First-principles data

When the etch step (*O)3SiF + FNO(g) → (*O)2SiF2 + *ONO (FNO breaking the Si-O back bond) on amorphous SiO₂ with 4.1 × 10¹⁴ F atoms/cm² (Si center, neighbors before reaction F (1.56 Å), O (1.61 Å), O (1.62 Å) and O (1.64 Å), scission of the 1.64 Å bond, 1.45 nm² cell) is calculated with r2SCAN+rVV10 (remark: one patch of a glass that a learned potential made; one site of one small amorphous model; the surface is metastable, as it has a lower form), the final-state length of the newly formed Si–F bond is 1.57 Å and the final-state length of the newly formed O–N bond is 1.55 Å.